Simulation summary

* LiCuHfBr6 in R3: r2SCAN meta-GGA (remark: doubtful: the cell and its end members may not have kept one structure) alloy formation enthalpy from the R3̄ parent compounds Cu₂HfBr₆ and Li₂HfBr₆ 3.511 meV per atom